Computed values

With PBEsol on HSE06 geometries, we obtain for a magnesium–nitrogen defect pair (Mg(Al)–N(O)) in sapphire (Al2O3) (charge -1, spin 1/2, about C1 symmetry, nucleus: Al with 1 N at 1.88 Å and 5 O at 1.88 to 1.97 Å, 1.88 Å from the atom with the most spin) (remark: the isotropic part lacks core polarization) an a_iso(²⁷Al) of -24.2 MHz and a ²⁷Al dipolar hyperfine coupling b (A∥ = a_iso + 2b) of 1.36 MHz.